Simulation summary

Ag4Ge2S4TeSe [Cm] (+1% biaxial strain in the (001) plane) was studied in GW (G0W0 from r²SCAN), where its calculated smallest direct gap equals 1.296 eV.
Within DFT (PBEsol), Li5RhO4 [C2/m] is found to have a density of states within about 0.2 eV of the Fermi level of 0.469 states/eV per atom, a spin polarisation near the Fermi level of -99.83 % and a largest spin moment on one atom of 1.258 μB.
HgCd5Se3Te3 [No. 156] was studied in DFT (PBEsol), where its volume equals 31.3 Å³/atom.
CaAgBi [P-6m2] was studied in DFT-LDA, where its density of states within about 0.2 eV of the Fermi level equals 0.236 states/eV per atom.